{"compound": "MnCoPtNi", "space_group": "Pmm2", "system": "-0.5% biaxial strain in the (100) plane", "method": "SevenNet-0 (machine-learned potential)", "volume [Å³/atom]": 12.2}